Simulation summary

Compound & Symmetry & System & Method & Result \\
\hline
Cd4ZnSe3S2 & Cm & - & PET-OMAD-S (machine-learned potential) & incompressibility 56 GPa \\
TiSiC2 & P3m1, No. 156 & neutral V(Si), 36-atom cell, from the pure elements & PET-OMat-S+D3(BJ) (machine-learned potential) & defect formation enthalpy ΔHf 4.38 eV \\